Computed values

Boltzmann equation in r2SCAN+U, with Pb's mass set to 69 run on Pb2MoO4 (P2_1/c), temperature: 300, mass of: Pb, mass: 69.0 (remark: without scattering by spins) finished: average lattice thermal conductivity at 300 K (BTE, r2SCAN+U) with the atomic mass of one element changed = 3.37 W/mK, lattice thermal conductivity along the most conductive direction at 300 K from the Boltzmann transport equation (r2SCAN+U, atomic mass of one element changed) = 4.13 W/mK, minimum over directions of the lattice thermal conductivity κl at 300 K from r2SCAN+U Boltzmann transport with mass substitution on one element = 2.98 W/mK, lattice thermal conductivity anisotropy ratio κ_max/κ_min at 300 K (BTE, r2SCAN+U, one element's mass changed) = 1.39, average isotopically pure lattice thermal conductivity at 300 K (BTE, r2SCAN+U, atomic mass of one element modified) = 3.37 W/mK, a-axis lattice thermal conductivity at 300 K (BTE, r2SCAN+U, atomic mass of one element modified) = 4.13 W/mK
Boltzmann equation in r2SCAN+U, with Mg's mass set to 58.7 run on MgNiO2 (R-3m), temperature: 300, mass of: Mg, mass: 58.7 (remark: without scattering by spins) finished: average lattice thermal conductivity at 300 K (BTE, r2SCAN+U) with the atomic mass of one element changed = 25.62 W/mK, lattice thermal conductivity along the most conductive direction at 300 K from the Boltzmann transport equation (r2SCAN+U, atomic mass of one element changed) = 26.49 W/mK, minimum over directions of the lattice thermal conductivity κl at 300 K from r2SCAN+U Boltzmann transport with mass substitution on one element = 25.19 W/mK, lattice thermal conductivity anisotropy ratio κ_max/κ_min at 300 K (BTE, r2SCAN+U, one element's mass changed) = 1.05, average isotopically pure lattice thermal conductivity at 300 K (BTE, r2SCAN+U, atomic mass of one element modified) = 26.72 W/mK, a-axis lattice thermal conductivity at 300 K (BTE, r2SCAN+U, atomic mass of one element modified) = 25.19 W/mK
Boltzmann equation in r2SCAN+U, with Cu's mass set to 16 run on delafossite copper gallium oxide, temperature: 300, mass of: Cu, mass: 16.0 finished: average lattice thermal conductivity at 300 K (BTE, r2SCAN+U) with the atomic mass of one element changed = 30.70 W/mK, lattice thermal conductivity along the most conductive direction at 300 K from the Boltzmann transport equation (r2SCAN+U, atomic mass of one element changed) = 38.98 W/mK, minimum over directions of the lattice thermal conductivity κl at 300 K from r2SCAN+U Boltzmann transport with mass substitution on one element = 26.56 W/mK, lattice thermal conductivity anisotropy ratio κ_max/κ_min at 300 K (BTE, r2SCAN+U, one element's mass changed) = 1.47, average isotopically pure lattice thermal conductivity at 300 K (BTE, r2SCAN+U, atomic mass of one element modified) = 31.31 W/mK, r2SCAN+U BTE mode-averaged phonon linewidth normalized by frequency at 300 K with mass substitution on one element = 1.55 %